According to r²SCAN+rVV10, a chromium-on-aluminum substitution in ordered AlSb0.75As0.25 [P-43m, cubic] (alloy with an ordered atomic arrangement) has a r_min(Cr–As), charge state q = +1 of 2.46 Å, an off-centre displacement of the Cr atom at charge +1 of 0.15 Å, a r_min(Cr–As), charge state q = 0 of 2.49 Å, an off-centre displacement of the Cr atom at charge 0 of 0.21 Å, a r_min(Cr–As), charge state q = -1 of 2.51 Å and an off-centre displacement of the Cr atom at charge -1 of 0.18 Å.